First-principles data

Calculations on Pd(111) on ZrO2(210) (polar orthorhombic hafnia structure) with r²SCAN+rVV10 yield a metal–substrate distance of 1.91 Å.

With r²SCAN+rVV10 with HSE06 band edges, we obtain for rhombohedral SrZrN2(10-14)/monoclinic ScTaO4(010) a ΔEv (SrZrN2 relative to ScTaO4) of 2.65 eV and a ΔEc (SrZrN2 relative to ScTaO4) of -2.00 eV.

Calculations on crystalline Pt3Ti on amorphous ZrO2 with r²SCAN with HSE06 band edges (remark: a learned potential made the glass; doubtful) yield a p-SBH of 3.45 eV.

Calculations on Re2P on 6H-SiC(000-1) with DFT-r2SCAN yield a γ_int of 1.88 J/m2.

With r²SCAN+rVV10, we obtain for HfO2(011) [Pbca] on top of fcc Pt(111) (remark: this method missed its lab check) a film material's bulk static relative permittivity normal to the interface of 19.6 and an ion-clamped dielectric constant of the film's bulk crystal perpendicular to the film plane of 4.79.

Calculations on InBi on Ge(111) with r²SCAN with HSE06 band edges (remark: this method failed its lab check) yield an n-SBH of 0.65 eV and a p-SBH of 0.01 eV.

With a dielectric-dependent hybrid + SOC, we obtain for β-Al1.25In0.5Ga0.25O3/β-Al1.5In0.25Ga0.25O3 grown on β-Ga2O3(−201) a ΔEc (β-Al1.5In0.25Ga0.25O3 relative to β-Al1.25In0.5Ga0.25O3) of 0.381 eV, a calculated Eg(β-Al1.25In0.5Ga0.25O3) of 5.586 eV and a calculated Eg(β-Al1.5In0.25Ga0.25O3) of 6.254 eV.

With r²SCAN+rVV10, we obtain for P-6m2 WC(10-10) on Pbam Ca2SnO4(111) a shortest film–substrate distance of 1.43 Å and an interfacial dipole of 2.32 eV.

With r²SCAN+rVV10, we obtain for R-3m RbDyO2(10-14) on Fd-3m Bi2Sn2O7(110) a work of interfacial separation of 1.01 J/m2, a shortest film–substrate distance of 2.02 Å and an interfacial dipole of -2.07 eV.

Calculations on an a-MgO0.73N0.18/Si stack with r²SCAN with hybrid band edges (remark: a learned potential made the glass; this method failed its lab check) yield a conduction band offset (CBO, barrier for electrons) of 0.658 eV and a valence band offset (VBO, barrier for holes) of 2.044 eV.

With r²SCAN with HSE06 band edges, we obtain for HfGe/BP(110) (remark: this method failed its lab check) an n-SBH of 1.30 eV and a p-SBH of 0.64 eV.

With r²SCAN with HSE06 band edges, we obtain for the a-Al2O3/largely disordered NiZr interface, with 7 O/nm² at the interface (remark: a learned potential made the glass; doubtful) a p-SBH of 4.882 eV.

With DFT-r2SCAN, we obtain for interfacial Ge occupying the Ga site at the Pt(311)/GaN(10-10) contact (2D concentration of 0.67×10¹⁴ atoms per cm²) (remark: an idealized interface; this method failed its lab check on Si and Ge) an n-SBH shift relative to the undoped interface of -0.12 eV.

Calculations on crystalline Al3Mg on amorphous Al2O3 with 2 O/nm² between them with r²SCAN with HSE06 band edges (remark: a learned potential made the glass; doubtful) yield a p-SBH of 5.222 eV.

With r²SCAN+rVV10, we obtain for α-MoGe2(101) on top of tetragonal InGaAs2(100) [zincblende (110)] a shortest film–substrate distance of 2.46 Å and an interfacial dipole of 0.46 eV.

In experiments on the interface of Ge with HfO2, the conduction band offset is 2 eV (HfO2's edge is the higher, film, ALD with H2O, local epitaxy on Ge, internal photoemission) and the valence band offset is 3 eV (Ge's edge is the higher, MOCVD film, internal photoemission). With r²SCAN with hybrid band edges, we obtain for an a-HfO2/Ge stack (remark: a learned potential made the glass; this method failed its lab check) a conduction band offset (CBO, barrier for electrons) of 2.696 eV and a valence band offset (VBO, barrier for holes) of 2.919 eV.

Calculations on Ca0.5Pb0.5ZrO3/KNbO3 grown on LaAl0.5Y0.5O3(001) with a dielectric-dependent hybrid + SOC (remark: this method failed a lab check: barrier for electrons) yield a ΔEc (KNbO3 relative to Ca0.5Pb0.5ZrO3) of -2.341 eV.

Calculations on I4/mmm In(101) on P-4m2 AlInP2(100) [zincblende (110)] with r²SCAN+rVV10 (remark: this method failed a lab check: work of separation) yield a work of interfacial separation of 0.90 J/m2.

Calculations on CoAl/GaAs(100) with DFT-r2SCAN yield a γ_int of 1.19 J/m2.

Calculations on F-43m BeTe(110) on I-42d CuAlSe2(110), fit 3 with r²SCAN+rVV10 with HSE06 band edges (remark: this method missed its lab check) yield a ΔEv (BeTe relative to CuAlSe2) of 0.64 eV and a ΔEc (BeTe relative to CuAlSe2) of 0.72 eV.

Calculations on an a-Ta0.6Si0.4O2.3/Si stack with r²SCAN with hybrid band edges (remark: a learned potential made the glass; this method failed its lab check) yield a conduction band offset (CBO, barrier for electrons) of 0.923 eV and a valence band offset (VBO, barrier for holes) of 4.34 eV.

With r²SCAN+rVV10, we obtain for I-42d MgGeP2(110) on P21/c Ba3P14(010) a work of interfacial separation of 0.58 J/m2, a shortest film–substrate distance of 2.17 Å and an interfacial dipole of 0.55 eV.

Calculations on Fm-3m Li3Sb(100) on Fm-3m MgO(100) with r²SCAN+rVV10 yield a work of interfacial separation of 0.78 J/m2, a shortest film–substrate distance of 1.93 Å and an interfacial dipole of 0.66 eV.

With DFT-r2SCAN, we obtain for the a-HfO2/Tl3La interface (remark: a learned potential made the glass) a vacuum work function of the electrode cleaved from the insulator of 2.888 eV and an unrelaxed interfacial separation energy per unit area of 1.759 J/m2.